Simulation summary

HSE06 on r2SCAN+rVV10 geometries run on HfO2 in the tetragonal P42/nmc phase, clamped to the polar phase's (011) plane at 0% biaxial strain, in its own lowest orientation (remark: not checked against measurements) finished: computed bandgap = 6.36 eV
DFT (LDA) run on rutile-phase TiO2 with 1 substitutional Si on the Ti sublattice per 8-formula-unit supercell, (110) film clamped to the lattice of IrO2, space group Cm, the ideal rutile cell's axes a ≤ b, single domain at 0 K and fixed strain (remark: the same calculation in r2SCAN+rVV10 missed its lab check; for one orientation of the dopants; the cell is polar, so this may be a frozen ferroelectric's response; undoped rutile TiO2 comes out much too soft) finished: out-of-plane differential permittivity averaged over fields from −1 to +1 MV/cm = 61.7, P_ind normal to the film (E = 1 MV/cm, stiffer sense) = 5.28 μC/cm², stored energy density U (E = 1 MV/cm, out of plane, stiffer polarity) = 2.63 J/cm³
ωB97X-D3(BJ) run on TS for the gas-phase reaction of SiCl(CH3)3 with SiF(OSiH3)3 to give SiF(CH3)3 and SiCl(OSiH3)3, singlet path; second reactant: a molecular model of a fluoride; surface modeled: silica finished: length of the forming Si–Cl bond = 2.79 angstrom, Si–Cl Mayer bond order (forming bond) = 0.27
rev-vdW-DF2 run on SiH2I adsorbed on Si-terminated CoSi2(111) precovered with 16.1 Si per nm², 1.12 nm² cell (remark: this method missed its lab check on clean surfaces) finished: ΔE_f (vs. SiH4(g), HI(g), H2(g)) = -1.51 eV, change in adsorbate binding energy from the clean surface (positive = weakened, negative = strengthened) = 0.29 eV